Simulation summary

- a-InGaZnO4 cooled at a rate of 270 × 10¹² K/s, In atom (bonded to 5 O; 3.87 Å from the defect) at an O vacancy holding two H (charge 0; as two H on metals; the missing O was bonded to 2 In, 1 Ga and 1 Zn; nearest metals Ga at 1.8 Å, In at 2.2 Å, In at 2.3 Å, Zn at 2.3 Å and In at 3.6 Å): r2SCAN meta-GGA (remark: not checked against measurements; a learned potential made the glass; with the core hole its sign may differ) initial-state In 1s binding energy relative to the average for indium in the defect-free film -0.08 eV, initial-state chemical shift of the In 1s XPS binding energy from the same atom's defect-free value -0.01 eV